Computed values

compound & symmetry & case & method & remark & result \\
\hline
BeAs₂ (beryllium arsenide) & C2/c & P = 4 GPa & revTPSS & doubtful & electron band mass 0.17 m₀ \\
La₂AlInO₆ (lanthanum aluminum indium oxide) & R-3 & lattice fixed to that of La₂ScAlO₆ & GW (G0W0@PBE) & - & theoretical direct band gap 6.727 eV; median optical transition energy 10.84 eV \\
Rb4Ta3NbO12 & Im-3m & - & DFT-HSE06 & - & theoretical direct band gap 3.249 eV \\
Ni₃Tl₂Se₂ (nickel thallium selenide) & R-3m & - & DFT-r2SCAN & - & ΔEf -0.24 eV/atom \\